Simulation summary

When tetragonal CaPd9Sn2 in P4/mmm is calculated with r²SCAN, the modulus of rigidity (G) is 44.5 GPa, the Young's modulus is 121 GPa, the Poisson's ratio is 0.36, the density is 10.4 g/cm3, the bulk modulus (K) is 141 GPa and the universal anisotropy index (5G_V/G_R + K_V/K_R − 6) is 1.2.
When rhombohedral Ba4ZrO6 in R-3c is calculated with r²SCAN, the modulus of rigidity (G) is 38.9 GPa, the Young's modulus is 101 GPa, the Poisson's ratio is 0.30, the density is 6.05 g/cm3, the bulk modulus (K) is 82.6 GPa and the universal anisotropy index (5G_V/G_R + K_V/K_R − 6) is 0.37.
We ran r²SCAN+rVV10 on monoclinic K2Sc2ZrS6 in C2/m and found that its modulus of rigidity (G) is 28.7 GPa, its Young's modulus is 71.1 GPa, its Poisson's ratio is 0.24, its density is 2.79 g/cm3, its bulk modulus (K) is 43.9 GPa and its universal anisotropy index (5G_V/G_R + K_V/K_R − 6) is 0.87.
We ran r²SCAN on monoclinic Ag3Au2In2 in C2/m and found that its modulus of rigidity (G) is 19.1 GPa, its Young's modulus is 53.6 GPa, its Poisson's ratio is 0.40, its density is 12 g/cm3, its bulk modulus (K) is 91.6 GPa and its universal anisotropy index (5G_V/G_R + K_V/K_R − 6) is 2.2.
When monoclinic NiCo3(PO4)4 in Pm is calculated with r²SCAN+U, the modulus of rigidity (G) is 56.4 GPa, the Young's modulus is 132 GPa, the Poisson's ratio is 0.17, the density is 3.90 g/cm3, the bulk modulus (K) is 64.2 GPa and the universal anisotropy index (5G_V/G_R + K_V/K_R − 6) is 0.32.
We ran r²SCAN+rVV10 on BaHf4S8 in R-3m and found that its modulus of rigidity (G) is 28.7 GPa, its Young's modulus is 71.1 GPa, its Poisson's ratio is 0.24, its density is 5.44 g/cm3, its bulk modulus (K) is 41.3 GPa and its universal anisotropy index (5G_V/G_R + K_V/K_R − 6) is 1.9.
When orthorhombic CuAuS in Cmcm is calculated with r²SCAN, the modulus of rigidity (G) is 11.4 GPa, the Young's modulus is 32.3 GPa, the Poisson's ratio is 0.42, the density is 7.86 g/cm3, the bulk modulus (K) is 67.3 GPa and the universal anisotropy index (5G_V/G_R + K_V/K_R − 6) is 6.2.
We ran r²SCAN on orthorhombic Tm3Cu4Ge4 in Immm and found that its modulus of rigidity (G) is 76.9 GPa, its Young's modulus is 188 GPa, its Poisson's ratio is 0.22, its density is 9.41 g/cm3, its bulk modulus (K) is 112 GPa and its universal anisotropy index (5G_V/G_R + K_V/K_R − 6) is 0.09.
When tetragonal Y2HfN3 in I4/mmm is calculated with r²SCAN, the modulus of rigidity (G) is 147 GPa, the Young's modulus is 353 GPa, the Poisson's ratio is 0.20, the density is 8.18 g/cm3, the bulk modulus (K) is 197 GPa and the universal anisotropy index (5G_V/G_R + K_V/K_R − 6) is 0.03.
When orthorhombic Cu2HgGeTe2Se2 in Fmm2 is calculated with r²SCAN+rVV10, the modulus of rigidity (G) is 22.1 GPa, the Young's modulus is 58.9 GPa, the Poisson's ratio is 0.33, the density is 6.62 g/cm3, the bulk modulus (K) is 59.2 GPa and the universal anisotropy index (5G_V/G_R + K_V/K_R − 6) is 0.89.
When rhombohedral GaSnO2 in R-3m is calculated with r²SCAN, the modulus of rigidity (G) is 61.9 GPa, the Young's modulus is 163 GPa, the Poisson's ratio is 0.31, the density is 6.90 g/cm3, the bulk modulus (K) is 146 GPa and the universal anisotropy index (5G_V/G_R + K_V/K_R − 6) is 2.0.
We ran r²SCAN on Ba4MgAg3 in Pmm2 and found that its modulus of rigidity (G) is 8.4 GPa, its Young's modulus is 22.1 GPa, its Poisson's ratio is 0.32, its density is 4.84 g/cm3, its bulk modulus (K) is 19.6 GPa and its universal anisotropy index (5G_V/G_R + K_V/K_R − 6) is 0.49.
When monoclinic Ca2Pt2Ga3Sn in Cm is calculated with r²SCAN, the modulus of rigidity (G) is 39.9 GPa, the Young's modulus is 102 GPa, the Poisson's ratio is 0.27, the density is 8.31 g/cm3, the bulk modulus (K) is 69.9 GPa and the universal anisotropy index (5G_V/G_R + K_V/K_R − 6) is 0.93.
When hexagonal HfTe2 in P63mc is calculated with r²SCAN+rVV10, the modulus of rigidity (G) is 17.1 GPa, the Young's modulus is 42.5 GPa, the Poisson's ratio is 0.24, the density is 7.66 g/cm3, the bulk modulus (K) is 24.5 GPa and the universal anisotropy index (5G_V/G_R + K_V/K_R − 6) is 2.9.
When monoclinic BaBiCuSe3 in P21/m is calculated with r²SCAN+rVV10, the modulus of rigidity (G) is 24.7 GPa, the Young's modulus is 62.7 GPa, the Poisson's ratio is 0.27, the density is 6.46 g/cm3, the bulk modulus (K) is 45.3 GPa and the universal anisotropy index (5G_V/G_R + K_V/K_R − 6) is 0.66.
When CsNO3 in Pmmn is calculated with r²SCAN, the modulus of rigidity (G) is 9.9 GPa, the Young's modulus is 25.5 GPa, the Poisson's ratio is 0.29, the density is 3.69 g/cm3, the bulk modulus (K) is 19.1 GPa and the universal anisotropy index (5G_V/G_R + K_V/K_R − 6) is 1.1. In the lab, CsNO3 (P31) shows a bulk modulus of 19.2 GPa. In the lab, CsNO3 (hexagonal, P31) shows a density of 3.687 g/cm³.
We ran r²SCAN on monoclinic Sc2PdSn2 in C2/m and found that its modulus of rigidity (G) is 34.5 GPa, its Young's modulus is 91.6 GPa, its Poisson's ratio is 0.33, its density is 6.65 g/cm3, its bulk modulus (K) is 88.8 GPa and its universal anisotropy index (5G_V/G_R + K_V/K_R − 6) is 0.29.
When monoclinic Ba2PtAg in P21/m is calculated with r²SCAN, the modulus of rigidity (G) is 15.1 GPa, the Young's modulus is 39.4 GPa, the Poisson's ratio is 0.31, the density is 7.39 g/cm3, the bulk modulus (K) is 33.7 GPa and the universal anisotropy index (5G_V/G_R + K_V/K_R − 6) is 0.23.
When monoclinic CaMg2Ga2N4 in Cm is calculated with r²SCAN, the modulus of rigidity (G) is 69.6 GPa, the Young's modulus is 177 GPa, the Poisson's ratio is 0.27, the density is 4.20 g/cm3, the bulk modulus (K) is 129 GPa and the universal anisotropy index (5G_V/G_R + K_V/K_R − 6) is 0.50.
When Fe4AgAl5 in P4/mmm is calculated with r²SCAN, the modulus of rigidity (G) is 80.5 GPa, the Young's modulus is 197 GPa, the Poisson's ratio is 0.22, the density is 5.95 g/cm3, the bulk modulus (K) is 117 GPa and the universal anisotropy index (5G_V/G_R + K_V/K_R − 6) is 0.85.
When rhombohedral Pd3Pt5 in R-3m is calculated with r²SCAN, the modulus of rigidity (G) is 65.6 GPa, the Young's modulus is 180 GPa, the Poisson's ratio is 0.37, the density is 17.8 g/cm3, the bulk modulus (K) is 235 GPa and the universal anisotropy index (5G_V/G_R + K_V/K_R − 6) is 0.60.
We ran r²SCAN on MgPd4Ga3 in R3 and found that its modulus of rigidity (G) is 39.3 GPa, its Young's modulus is 108 GPa, its Poisson's ratio is 0.37, its density is 9.12 g/cm3, its bulk modulus (K) is 137 GPa and its universal anisotropy index (5G_V/G_R + K_V/K_R − 6) is 0.25.
When tetragonal Ba2Au4SnGe3 in P-4m2 is calculated with r²SCAN, the modulus of rigidity (G) is 27.5 GPa, the Young's modulus is 73.2 GPa, the Poisson's ratio is 0.33, the density is 9.83 g/cm3, the bulk modulus (K) is 72.1 GPa and the universal anisotropy index (5G_V/G_R + K_V/K_R − 6) is 0.31.
When monoclinic Y6ON5 in C2/m is calculated with r²SCAN, the modulus of rigidity (G) is 124 GPa, the Young's modulus is 300 GPa, the Poisson's ratio is 0.20, the density is 5.92 g/cm3, the bulk modulus (K) is 169 GPa and the universal anisotropy index (5G_V/G_R + K_V/K_R − 6) is 0.00.
When orthorhombic Ba3Ga2 in Cmmm is calculated with r²SCAN, the modulus of rigidity (G) is 9.2 GPa, the Young's modulus is 23.6 GPa, the Poisson's ratio is 0.28, the density is 4.54 g/cm3, the bulk modulus (K) is 17.5 GPa and the universal anisotropy index (5G_V/G_R + K_V/K_R − 6) is 1.9.
When cubic ScPdAgZn in F-43m is calculated with r²SCAN, the modulus of rigidity (G) is 29.4 GPa, the Young's modulus is 81.3 GPa, the Poisson's ratio is 0.38, the density is 8.14 g/cm3, the bulk modulus (K) is 116 GPa and the universal anisotropy index (5G_V/G_R + K_V/K_R − 6) is 2.0.
When La4RhIrTe2 in P2/m is calculated with r²SCAN+rVV10, the modulus of rigidity (G) is 28.9 GPa, the Young's modulus is 75.9 GPa, the Poisson's ratio is 0.31, the density is 7.69 g/cm3, the bulk modulus (K) is 67.8 GPa and the universal anisotropy index (5G_V/G_R + K_V/K_R − 6) is 0.48.
When BaRh2GaSn in I4mm is calculated with r²SCAN, the modulus of rigidity (G) is 35.5 GPa, the Young's modulus is 89.3 GPa, the Poisson's ratio is 0.26, the density is 7.78 g/cm3, the bulk modulus (K) is 57.3 GPa and the universal anisotropy index (5G_V/G_R + K_V/K_R − 6) is 0.68.
When tetragonal Mn2Co2Ir2GaSi in P-4m2 is calculated with r²SCAN, the modulus of rigidity (G) is 94.6 GPa, the Young's modulus is 248 GPa, the Poisson's ratio is 0.31, the density is 11.7 g/cm3, the bulk modulus (K) is 222 GPa and the universal anisotropy index (5G_V/G_R + K_V/K_R − 6) is 0.94.
When monoclinic ZrTeSeS in P21/m is calculated with r²SCAN+rVV10, the modulus of rigidity (G) is 23.7 GPa, the Young's modulus is 59.1 GPa, the Poisson's ratio is 0.25, the density is 5.58 g/cm3, the bulk modulus (K) is 34.4 GPa and the universal anisotropy index (5G_V/G_R + K_V/K_R − 6) is 1.8.
When MgNbO3F in C2/m is calculated with r²SCAN, the modulus of rigidity (G) is 43.0 GPa, the Young's modulus is 115 GPa, the Poisson's ratio is 0.34, the density is 3.87 g/cm3, the bulk modulus (K) is 119 GPa and the universal anisotropy index (5G_V/G_R + K_V/K_R − 6) is 1.4.
We ran r²SCAN on 5H-CaAlSi and found that its modulus of rigidity (G) is 42.7 GPa, its Young's modulus is 103 GPa, its Poisson's ratio is 0.21, its density is 2.37 g/cm3, its bulk modulus (K) is 53.1 GPa and its universal anisotropy index (5G_V/G_R + K_V/K_R − 6) is 0.47.